r²SCAN gives a MgScZrIr(110) slab [No. 216] (18.8 Å slab) an avg. NN distance rNN of 2.731 Å, a slab thickness between the outermost nuclei of 19.62 Å and a separation of the closest pair of atoms of 2.592 Å.